Computed values

| compound | theory | remark | vacuum work function of the separated metal slab [eV] | W_sep (unrelaxed) [J/m²] |
|---|---|---|---|---|
| Hf3V–a-HfSiO4 interface | DFT (r2SCAN) | a learned potential made the glass | 3.483 | 3.292 |